Computed values

ordered Ga0.6Al0.4As (Cm), P substitutional on As (site 5 of 5), 1 in 15; PET-MAD-S 1.6+D3(BJ) (machine-learned potential); ΔE_sub -0.2 eV
B1 PbSe, Bi substitutional on Pb, 1 in 16; DFT-PBEsol (remark: doubtful: it includes the strain energy of another functional's geometry); ΔE_sub 0.7 eV
ordered MoS0.5Se1.5 (P3m1), P substitutional on S, 1 in 4; r²SCAN+D3(BJ); ΔE_sub 1.7 eV
V2Si3C5 (P3m1), Sb substituting for Si (site 2 of 3), 1 in 12; DFT (LDA) (remark: doubtful: it includes the strain energy of another functional's geometry); ΔE_sub 3.5 eV
ordered Ge0.5Si4.5C2 (Cm), Ga substitutional on Si (site 4 of 9), 1 in 18; DFT-PBEsol (remark: doubtful: it relaxed to a cell whose proportions differ from the given one's by over 8%); ΔE_sub 0.2 eV
Al1 Cu2 O4 Sc1 (P-3m1), N substitutional on O (next to 1 Cu), 1 in 16; DFT-PBEsol; ΔE_sub 4.6 eV
ordered Al0.5In0.25Ga0.25Te0.25Se0.75, Pb substitutional on Al (next to 1 Ga and 3 Se) in a sheet, 1 in 8; PBEsol+D3(BJ) (remark: doubtful: it includes the strain energy of another functional's geometry); ΔE_sub 1.8 eV
BiSbTe3, Pb substituting for Bi in a sheet, 1 in 4; MACE-MPA-0 (machine-learned potential); ΔE_sub -0.1 eV